DFT results

rock-salt NaF [Fm-3m] | DFT (PBEsol) | longitudinal wave velocity of the polycrystalline aggregate 5.745 km/s | polycrystalline shear wave velocity 3.383 km/s | Debye temperature from elastic constants 482.3 K [experiment: longitudinal speed of sound 5.66 km/s (rock salt, polycrystal), transverse speed of sound 3.33 km/s (cubic, single crystal, 298 K), Debye temperature 492 K (NaCl structure, 298 K, from elastic constants)]